First-principles data

Calculations on KY3Si4 (Pmmn) with r²SCAN yield a shear modulus G of 38 GPa and a Young modulus of 89 GPa.

Calculations on MgZnSi2N4 (Pc) with HSE06 yield a calculated bandgap of 5.0 eV.

Calculations on CuBF4 (I-4) with r²SCAN yield a volume per atom of 12 Å³ per atom.

With r2SCAN+rVV10, against HSE06's band edges, we obtain for the Sc_Hf defect in Hf2SnO5 (P21/c) a deepest defect level measured from the nearest band edge of 0.54 eV and a dopant acceptor level above the VBM of 0.54 eV.

Calculations on PdTi2AsTe2(0001) (R-3m) with r²SCAN yield a work function φ of 4.4 eV.

Calculations on Zr2Ti5Al13 (P4/mmm) with r²SCAN yield an E_f of -0.4 eV/atom.

With r²SCAN, we obtain for Ba3Ir2O9 (P63/mmc) a bulk modulus K of 76 GPa.

With a fit to the RPA's screening (on r2SCAN's bands), we obtain for AlSi2C2N (P3m1) an inverse range of the dielectric screening of 1.41 Å⁻¹.

With r²SCAN, we obtain for PrRh4Hg2B2 (P6/mmm) a shear modulus G of 26 GPa and a Young modulus of 74 GPa.

With r²SCAN, we obtain for Sr3YScO6 (R-3c) a shear modulus G of 60 GPa and a Young modulus of 151 GPa.

Calculations on CsZnP (P63/mmc) with r²SCAN yield a net spin moment of 0.0 μB per atom.

With r²SCAN, we obtain for GdY17Ga6O36 (Cm) (remark: the magnetic order is undecided) a net spin moment of 0.1 μB per atom.

With rev-vdW-DF2, we obtain for YCI (C2/m) a density of 5.17 g/cm³, a signed distance to the hull of all other phases (positive above) of -34 meV per atom and a DOS at the Fermi level of 0.29 per eV per atom.

Calculations on CaPbMgTeO6 (P21) with r2SCAN+rVV10 yield an E_f of -2.1 eV/atom.

Calculations on W3Au2Si6 (Immm) with r²SCAN yield a volume per atom of 15 Å³ per atom.

With HSE06 with spin-orbit coupling where it matters, averaged at 300 K, over all directions, we obtain for Ga8SbAs7 (F-43m) an average effective mass of holes with the HSE06 hybrid functional of 0.36 m_e.

With LDA, we obtain for Pt4Si (Cmmm) an E_f of -0.4 eV/atom.

Calculations on SnB6 (P3m1) with r²SCAN yield an E_f of 0.1 eV/atom.

Calculations on Rh2O3(II)-type Fe2O3 with r2SCAN+U yield an E_f of -1.6 eV/atom. In the lab, Fe2O3 (hematite, R-3c) shows a formation enthalpy of -196.8 kcal/mol (298 K).

With r²SCAN, we obtain for Sr3CoN3 (P63/m) a density of 4.56 g/cm³, a signed distance to the hull of all other phases (positive above) of -2 meV per atom and a cohesive energy per atom of 4.20 eV/atom.

Calculations on MgTi6Ru7(10-11) (R-3) with r²SCAN yield a specific surface energy of 2.8 J m-2.

With HSE06, we obtain for ZrCl2 (P63/mmc) a calculated Eg^dir of 2.06 eV.

Calculations on HfZrN2Cl2 (R3m) with r²SCAN yield a net spin moment of 0.0 μB per atom.

Calculations on a (31-2)-oriented surface of (CO2)(TeF6) (P-1) with r2SCAN+rVV10 yield a specific surface energy of 0.1 J m-2.